First-principles data

- reactant complex of the gas-phase protolysis Cu(dmap)2 + HCOOH → Cu(HCOO)(dmap) + Hdmap, doublet; Hdmap: 1-dimethylamino-2-propanol, dmap: 1-dimethylamino-2-propoxide: ωB97X-D3(BJ) ΔS with respect to the free reactants at 298 K and 1 bar -159.5 J/(mol K), Hirshfeld charge of the first reactant fragment 0.19 e, sum of atomic spin populations over the first reactant 1.00
- reactant-side complex (gas-phase ligand exchange, NbF$_5$ + SiCl(CH$_3$)$_3$ → NbClF$_4$ + SiF(CH$_3$)$_3$), singlet spin state: ωB97X-D3(BJ) ΔS with respect to the free reactants at 298 K and 1 bar -146.0 J/(mol K), Hirshfeld charge of the first reactant fragment -0.21 e
- product complex of the gas-phase protolysis Ta((CH3)3CN)(N(CH3)2)3 + (CH3)2NNH2 → Ta(CH3N(CH3)NH)((CH3)3CN)(N(CH3)2)2 + HN(CH3)2, singlet spin state: ωB97X-D3(BJ) ΔS with respect to the free reactants at 298 K and 1 bar -198.9 J/(mol K), Hirshfeld charge of the first reactant fragment 0.07 e
- intermediate complex in the gas-phase oxidative addition reaction of Ru(CH$_2$CHCHCH$_2$)(CO)$_2$ with CH$_4$ yielding RuH(CH$_2$CHCHCH$_2$)(CH$_3$)(CO)$_2$, singlet state, old and new bonds both present: ωB97X-D3(BJ) ΔS with respect to the free reactants at 298 K and 1 bar -123.7 J/(mol K), Hirshfeld charge of the first reactant fragment -0.05 e
- product complex of the gas-phase protolysis Hf(N(CH3)2)4 + CH3CH(CH3)OH → Hf(CH3CH(CH3)O)(N(CH3)2)3 + HN(CH3)2, singlet spin state: ωB97X-D3(BJ) ΔS with respect to the free reactants at 298 K and 1 bar -198.0 J/(mol K), Hirshfeld charge of the first reactant fragment 0.12 e
- reactant complex of the gas-phase abstraction Pt(acac)2 + NH2 → Pt(CH3C(O)CHC(CH2)O)(acac) + NH3, doublet; acac: acetylacetonate: ωB97X-D3(BJ) ΔS with respect to the free reactants at 298 K and 1 bar -90.7 J/(mol K), Hirshfeld charge of the first reactant fragment 0.04 e, sum of atomic spin populations over the first reactant 0.02
- post-reaction complex of the ligand exchange Hf(CH$_3$O)$_4$ + Zn(C$_2$H$_5$)$_2$ → Hf(C$_2$H$_5$)(CH$_3$O)$_3$ + Zn(C$_2$H$_5$)(CH$_3$O) in the gas phase, singlet spin state: ωB97X-D3(BJ) ΔS with respect to the free reactants at 298 K and 1 bar -185.5 J/(mol K), O–Zn distance for the extra bond between the two reactants 1.98 Å, MBO of the extra O–Zn bond between the two reactants 0.37, Hirshfeld charge of the first reactant fragment -0.08 e
- intermediate formed when Sn(C$_2$H$_5$)Cl undergoes gas-phase ligand exchange with Zn(C$_2$H$_5$)$_2$ to yield Sn(C$_2$H$_5$)$_2$ and Zn(C$_2$H$_5$)Cl, multiplicity 1, old and new bonds coexisting, off-pathway: ωB97X-D3(BJ) ΔS with respect to the free reactants at 298 K and 1 bar -194.1 J/(mol K), Sn–Zn distance for the extra bond between the two reactants 2.75 Å, MBO of the extra Sn–Zn bond between the two reactants 0.12, C–Zn distance for the extra bond between the two reactants 2.46 Å, MBO of the extra C–Zn bond between the two reactants 0.23, Hirshfeld charge of the first reactant fragment -0.09 e
- the reactant complex of the gas-phase ligand exchange Nb((CH3)3CN)(N(CH3)2)3 + BCl3 → Nb((CH3)3CN)(N(CH3)2)2Cl + BCl2N(CH3)2, singlet: ωB97X-D3(BJ) ΔS with respect to the free reactants at 298 K and 1 bar -199.5 J/(mol K), Hirshfeld charge of the first reactant fragment 0.29 e
- encounter complex of the gas-phase protolysis MoO$_2$Br$_2$ + CH$_3$C(O)OH → MoO$_2$(CH$_3$C(O)O)Br + HBr, singlet spin state: ωB97X-D3(BJ) ΔS with respect to the free reactants at 298 K and 1 bar -158.0 J/(mol K), Hirshfeld charge of the first reactant fragment -0.13 e
- the reactant complex of the gas-phase insertion TiF4 + SiHCl → Ti(SiHClF)F3, singlet: ωB97X-D3(BJ) ΔS with respect to the free reactants at 298 K and 1 bar -148.0 J/(mol K), Ti–Cl distance for the extra bond between the two reactants 2.36 Å, MBO of the extra Ti–Cl bond between the two reactants 0.70, Hirshfeld charge of the first reactant fragment -0.05 e
- post-reaction complex of the ligand exchange TaH$_2$F$_3$ + AlH$_3$ → TaH$_3$F$_2$ + AlH$_2$F in the gas phase, singlet spin state: ωB97X-D3(BJ) ΔS with respect to the free reactants at 298 K and 1 bar -141.5 J/(mol K), Ta–Al distance for the extra bond between the two reactants 2.78 Å, MBO of the extra Ta–Al bond between the two reactants 0.47, Ta–H distance for the extra bond between the two reactants 1.91 Å, MBO of the extra Ta–H bond between the two reactants 0.49, H–Al distance for the extra bond between the two reactants 1.69 Å
- pre-reactive complex of the gas-phase protonolysis reaction CoCl$_2$ + (CH$_3$)$_3$CNH$_2$ -> Co((CH$_3$)$_3$CNH)Cl + HCl, multiplicity = 4: ωB97X-D3(BJ) ΔS with respect to the free reactants at 298 K and 1 bar -142.3 J/(mol K), Hirshfeld charge of the first reactant fragment -0.32 e, sum of atomic spin populations over the first reactant 2.92
- reactant complex of the gas-phase ligand exchange Mo((CH3)3CN)2(N(CH3)2)2 + BH3 → MoH((CH3)3CN)2(N(CH3)2) + BH2N(CH3)2, singlet spin state: ωB97X-D3(BJ) ΔS with respect to the free reactants at 298 K and 1 bar -185.7 J/(mol K), Mo–B distance for the extra bond between the two reactants 2.41 Å, MBO of the extra Mo–B bond between the two reactants 0.26, Mo–H distance for the extra bond between the two reactants 2.31 Å, MBO of the extra Mo–H bond between the two reactants 0.13, Hirshfeld charge of the first reactant fragment 0.28 e
- the reactant complex of the gas-phase ligand exchange RuHCl(CO)3 + BH3 → RuH2(CO)3 + BH2Cl, singlet: ωB97X-D3(BJ) ΔS with respect to the free reactants at 298 K and 1 bar -153.3 J/(mol K), Ru–B distance for the extra bond between the two reactants 2.26 Å, MBO of the extra Ru–B bond between the two reactants 0.54, Hirshfeld charge of the first reactant fragment 0.15 e
- the reactant complex of the gas-phase abstraction NbI5 + SiCl3 → NbI4 + SiCl3I, doublet: ωB97X-D3(BJ) ΔS with respect to the free reactants at 298 K and 1 bar -155.6 J/(mol K), Hirshfeld charge of the first reactant fragment 0.12 e, sum of atomic spin populations over the first reactant 0.13